With r2SCAN+U, we obtain for Ba4Mn3O10 (barium manganese oxide) (No. 64) a ρ of 6.08 g/cm³ and an E_compound − E_competing phases of -10 meV atom⁻¹.
With r2SCAN+rVV10, we obtain for Cs2PtO2 (cesium platinum oxide) (No. 139) a net magnetic moment μ of 0.00 Bohr magnetons per atom.
With HSE06 hybrid DFT, we obtain for LiBaPb2MgF9 (I4mm) a net magnetic moment μ of 0.00 Bohr magnetons per atom.
Calculations on Cs2PdI2Cl4 (I4/mmm) with HSE06 hybrid DFT yield a net magnetic moment μ of 0.00 Bohr magnetons per atom.
With DFT (PBE), we obtain for Zr6NiSb2 (P-62m) a V/N of 21.4 Å^3/atom.
With r2SCAN+rVV10, we obtain for RbBBrF3 (Pmn21) a ρ of 3.03 g/cm³, an E_compound − E_competing phases of 38 meV atom⁻¹ and an atomisation energy per atom of 4.58 eV atom⁻¹.
With PBEsol+U+V (U and V by linear response), we obtain for Sr3Cu2Fe2O5S2 (I4/mmm) (element: Fe) a PBEsol+U+V max. site moment of 3.67 μB.
Calculations on Eu2Ir2Si (europium iridium silicide) (No. 15) with r2SCAN meta-GGA yield an enthalpy of formation of -0.79 eV atom⁻¹.
With a test of r2SCAN's magnetic order (no splitting calculated), we obtain for PbCu(AsO4)(OH) (No. 62) a HSE06 mean altermagnetic band splitting of 0.000 eV.
In experiments on LaAs2 (high-temperature LaAs2 type (above 750 C), C2/c), the density is 6.389 g/cm³ (B2/b setting, gamma = 135.16 deg, X-ray diffraction). Calculations on LaAs2 (lanthanum arsenide) (No. 14) with r2SCAN meta-GGA yield a ρ of 6.28 g/cm³, an E_compound − E_competing phases of -12 meV atom⁻¹ and an atomisation energy per atom of 4.46 eV atom⁻¹.
With r2SCAN+U, we obtain for CsNiF6 (cesium nickel fluoride) (No. 2) a V/N of 16.1 Å^3/atom.
With r2SCAN meta-GGA, we obtain for Li2AgBiO4 (P2/m) a V/N of 14.5 Å^3/atom.